r2SCAN run on rhombohedral CuGePTe (R3m, no. 160) (remark: without LO-TO splitting) finished: highest-frequency Γ mode without LO–TO splitting = 348 1/cm
MACE-MPA-0+D3(BJ) (machine-learned potential) run on monoclinic PbMg2SeS2 (C2/m, no. 12) finished: bulk modulus K = 66 GPa
PBEsol run on tetragonal InTaTi2 (P4/mmm, no. 123) finished: bulk modulus K = 127 GPa
rVV10 run on monoclinic PtHf2S4Se2 (C2/m, no. 12) finished: effective mass of electrons = 0.31 m0
SevenNet-0 (machine-learned potential) run on hexagonal MoN (P6_3/mmc, no. 194), biaxial ε_∥ = +2.4%, (11-20) plane finished: lowest zone-center optical phonon frequency (negative if imaginary) = 71.21 1/cm
PBEsol run on orthorhombic C5Si3 (Amm2, no. 38) finished: lowest zone-center optical phonon frequency (negative if imaginary) = 89.78 1/cm
LDA run on tetragonal ZnCd4O5 (I4, no. 79) (remark: doubtful: it includes the strain energy of another functional's geometry) finished: formation energy from the elements = -1.3 eV/atom
GFN1-xTB (tight binding) run on ε-CoSi, uniaxial [110] strain of +2.4% finished: lowest zone-center optical phonon frequency (negative if imaginary) = 159.5 1/cm
SCAN+rVV10 run on orthorhombic In2Al3NAs4 (Imm2, no. 44) finished: average volume per atom = 22 Å^3/atom
PBEsol run on ReGe (P213) finished: formation energy from the elements = 0.1 eV/atom
r2SCAN+SOC run on Y2TiRh3 (P4/mmm) finished: DOS within ~0.2 eV of E_F = 0.598 states/eV per atom
r2SCAN run on orthorhombic Zn3CuRh2 (Cmmm, no. 65), lattice parameters set to Rh2AgZn3 values (remark: without LO-TO splitting) finished: highest-frequency Γ mode without LO–TO splitting = 231 1/cm